Computed values

TaRuAl in No. 189
functional: SevenNet-0 (machine-learned potential)
shear modulus (Hill average): 33.95 GPa
Young's modulus (Hill average): 95.98 GPa
elastic constant C11: 239.5 GPa
elastic constant C12: 181.8 GPa
elastic constant C13: 153.8 GPa
elastic constant C33: 218.4 GPa

In2BSb3 in No. 119
functional: PET-OMAD-S (machine-learned potential)
shear modulus (Hill average): 22.42 GPa
Young's modulus (Hill average): 59.23 GPa
elastic constant C11: 84.70 GPa
elastic constant C12: 31.95 GPa
elastic constant C13: 43.91 GPa
elastic constant C33: 89.19 GPa

BaCoSiO6 in No. 149
functional: DFT (PBEsol)
remark: not the ground state
shear modulus (Hill average): 44.10 GPa
Young's modulus (Hill average): 117.0 GPa
elastic constant C11: 211.7 GPa
elastic constant C12: 104.9 GPa
elastic constant C13: 64.98 GPa
elastic constant C33: 146.9 GPa

tetragonal SnTiO3 in No. 99
functional: PET-OMAD-S (machine-learned potential)
shear modulus (Hill average): 44.21 GPa
Young's modulus (Hill average): 112.5 GPa
elastic constant C11: 201.1 GPa
elastic constant C12: 85.56 GPa
elastic constant C13: 61.28 GPa
elastic constant C33: 66.81 GPa